Computed values

| crystal | symmetry | system | method | remark | result |
|---|---|---|---|---|---|
| tetragonal TlInTe2 | I4/mcm, #140 | substitutional lead on the indium site, 12.5% Pb doping | DFT (LDA) | - | computed E_LUMO − E_HOMO 0.000 eV |
| ordered Sn0.125Ge0.875 | P3m1, #156 | neutral interstitial oxygen, periodic cell with 32 atoms | DFT-PBE | - | computed E_LUMO − E_HOMO 0.000 eV |
| rhombohedral graphite (C) | - | boron substitutional, 6.25% B doping | rev-vdW-DF2 | - | computed E_LUMO − E_HOMO 0.000 eV |
| Cs2SnI6 | Fm-3m, #225 | neutral missing cesium atom, periodic cell with 36 atoms | vdW-DF-cx | - | computed E_LUMO − E_HOMO 0.000 eV |
| TiRuIrAl | P4mm, #99 | neutral titanium-on-aluminum antisite, periodic cell with 32 atoms | DFT-PBE | doubtful: the moment doesn't fit the electron count, so bands are partly filled on this k-mesh | computed E_LUMO − E_HOMO 0.000 eV |
| Sn2GeSSe5 | - | substitutional antimony on the tin site (next to 2 S and 4 Se) in a sheet, 1 of 6 replaced | DFT-HSE06 | - | computed E_LUMO − E_HOMO 0.412 eV; largest single-site spin moment (m_max) 0.158 Bohr magnetons |
| ordered NbAs0.5P0.5 | Pc, #7 | substitutional zirconium on the niobium site (site 1 of 2), 1 of 16 replaced | DFT-PBE | - | computed E_LUMO − E_HOMO 0.000 eV |
| Ga3Al3As5Sb | P3m1, #156 | substitutional tin on the aluminum site (site 2 of 3), 1 of 12 replaced | DFT-r2SCAN | - | computed E_LUMO − E_HOMO 0.000 eV |
| K3NdP2O8 | P21/m, #11 | neutral missing oxygen atom (site 3 of 6), periodic cell with 28 atoms | DFT-PBEsol | doubtful | computed E_LUMO − E_HOMO 0.302 eV |
| ordered Cd0.5Hg0.5Se0.5Te0.5 | P3m1, #156 | - | AM05 | - | computed E_LUMO − E_HOMO 0.000 eV |
| beta-Sn3N4 | - | neutral missing nitrogen atom (site 2 of 2), periodic cell with 28 atoms | DFT-PBE | - | computed E_LUMO − E_HOMO 0.000 eV |
| Ga4SbAs3 | P3m1 | neutral Sb vacancy, 32-atom cell | r2SCAN+rVV10 | - | computed E_LUMO − E_HOMO 0.000 eV |